Calculated properties

formula  symmetry  theory  theoretical band gap [eV]
HgZn2Te3  Cc  hybrid DFT (HSE06)  1.4